Relaxed structures from a DFT study of F on O's site next to Ti on Zr's site in ZrO2 (P21/c); on the O site with 3 Zr at a mean 2.09 Å

They can include metastable forms, forms that only their symmetry keeps from distorting, and reference structures, such as a clean host or a free molecule. Many lattices were held, and may come from another functional. Learned potentials proposed many of the starting structures, and made any amorphous part.

A supercell with the defect (1 F, 95 O, 1 Ti and 47 Zr atoms, net moment 1 μB), relaxed in HSE06:
144
Lattice="-4.2917 -10.4497 -5.2508 4.2917 -10.4497 5.2508 -11.1685 5.2249 5.2802" pbc="T T T"
Zr -3.392 -10.228 -3.728
O -4.951 -9.114 -2.756
O -4.496 -11.807 -2.496
O -4.501 -6.577 -2.497
O -2.623 -14.784 -1.829
O -7.77 -9.564 -1.832
O -2.628 -9.559 -1.84
O -2.643 -4.3 -1.842
Zr -6.059 -10.67 -1.523
Zr -6.052 -5.433 -1.513
Zr -3.8 -13.284 -1.075
Zr -8.96 -8.063 -1.089
Zr -3.819 -8.06 -1.097
O -2.101 -17.396 -0.796
O -7.252 -12.163 -0.789
O -2.102 -12.164 -0.777
O -12.434 -6.924 -0.761
O -7.256 -6.944 -0.779
O -2.108 -6.945 -0.788
O -0.208 -19.609 -0.133
O -5.377 -14.411 -0.116
O -0.227 -14.395 -0.12
O -10.537 -9.176 -0.108
O -5.378 -9.184 -0.122
O -0.232 -9.183 -0.122
O -10.543 -3.954 -0.101
O -5.409 -3.965 -0.095
O -0.253 -3.934 -0.122
O -4.924 -11.721 0.135
O -10.089 -6.494 0.143
O -4.921 -6.497 0.13
O -3.075 -3.464 0.742
O -3.052 -13.958 0.809
O -8.199 -8.741 0.801
O -3.045 -8.736 0.797
O -13.354 -3.509 0.824
O -8.21 -3.51 0.809
Zr -1.342 -18.053 1.106
Zr -6.486 -12.838 1.111
Zr -1.322 -12.848 1.131
Zr -11.649 -7.614 1.122
Zr -6.488 -7.611 1.11
Zr -1.336 -7.617 1.105
Zr -11.642 -2.381 1.139
Zr -6.479 -2.395 1.1
Zr -1.341 -2.442 1.15
Zr -4.247 -15.455 1.54
Zr 0.902 -15.425 1.55
Zr 0.9 -10.255 1.538
Zr -9.398 -10.226 1.54
Zr -4.231 -10.23 1.543
Zr -9.399 -4.998 1.547
Zr -4.239 -4.981 1.509
Zr 0.911 -5.012 1.525
Zr -4.247 0.209 1.52
O -2.54 -16.572 1.839
O -2.531 -11.356 1.849
O -2.525 -6.106 1.827
O -2.519 -0.902 1.799
O -7.694 -11.357 1.853
O -12.863 -6.132 1.861
O -7.693 -6.126 1.853
O -7.691 -0.899 1.858
O -0.689 -14.351 2.517
O -5.818 -14.332 2.516
O -10.967 -9.11 2.524
O -5.805 -9.11 2.512
O -0.638 -9.115 2.511
O -10.968 -3.881 2.531
O -5.807 -3.882 2.52
O -0.662 -3.881 2.507
O -5.809 1.337 2.512
O -5.364 -17.023 2.767
O -10.514 -11.801 2.768
O -5.361 -11.794 2.765
O -0.192 -11.828 2.754
O -10.525 -6.569 2.771
O -5.355 -6.568 2.757
O -0.207 -6.569 2.76
O -10.524 -1.337 2.779
O -5.354 -1.343 2.759
O -8.637 -14.767 3.429
O -3.495 -14.789 3.435
O -3.467 -9.556 3.428
O 1.684 -9.583 3.445
O -8.631 -9.549 3.427
O -8.635 -4.322 3.439
O -3.464 -4.307 3.401
O -8.634 0.904 3.441
Zr -6.924 -15.894 3.747
Zr -6.917 -10.667 3.74
Zr -1.74 -10.713 3.738
Zr -1.775 -5.453 3.736
Zr -6.918 -5.445 3.737
Zr -12.128 -0.197 3.748
Zr -6.921 -0.223 3.737
Zr -12.072 -10.67 3.759
Zr -12.084 -5.45 3.757
Ti 0.378 -13.356 4.17
Zr -9.809 -13.259 4.187
Zr -4.679 -13.288 4.17
Zr -9.828 -8.059 4.174
Zr -4.667 -8.069 4.156
Zr 0.477 -8.064 4.162
Zr -9.842 -2.833 4.179
Zr -4.675 -2.833 4.157
Zr -9.835 2.387 4.171
F 2.135 -12.164 4.402
O -8.116 -12.152 4.494
O -2.978 -12.167 4.476
O -8.122 -6.931 4.483
O -2.967 -6.936 4.471
O -8.128 -1.711 4.489
O -6.238 -9.179 5.141
O -1.084 -9.187 5.136
O -6.238 -3.952 5.149
O -10.945 -11.707 5.403
O -5.791 -11.717 5.399
O -0.641 -11.725 5.381
O -10.936 -6.494 5.404
O -5.785 -6.492 5.388
O -0.634 -6.504 5.386
O -10.949 -1.261 5.41
O -5.791 -1.267 5.386
O -11.051 3.963 5.373
O 1.244 -8.733 6.048
O -3.901 -3.516 6.043
O -9.054 -8.733 6.052
O -3.911 -8.735 6.058
O -9.069 -3.516 6.08
O -9.082 1.721 6.065
Zr -7.35 -7.616 6.365
Zr -2.196 -7.626 6.365
Zr -7.364 -2.386 6.36
Zr -5.106 -10.232 6.8
Zr -5.086 -5.007 6.781
O -8.561 -11.341 7.117
O -8.537 -6.127 7.134
O -3.393 -6.124 7.101
O -8.549 -0.892 7.11
O -6.672 -9.096 7.777
O -6.683 -3.896 7.781
O -6.203 -6.559 8.02
Zr -7.719 -5.357 8.951
